Simulation summary

Within r2SCAN, WNi4 on InGaAs2(001) is found to have a γ_int of 0.64 J m⁻².